First-principles data

rhombohedral Ba8As3Te3 (21-31) surface (space group No. 146) by r²SCAN (remark: on the first side of (21−31), N next to Ba, H to As and Ba) => r²SCAN barrier height ΔE‡ for dissociating adsorbed NH3 0.71 eV, TS energy for NH3 bond scission calculated with the r2SCAN meta-GGA -0.03 eV, E_ads(dissociated NH3, adjacent fragments, r2SCAN) -0.51 eV
monoclinic BeB6C (space group No. 12) by r²SCAN => magnetic moment 0.00 μB/atom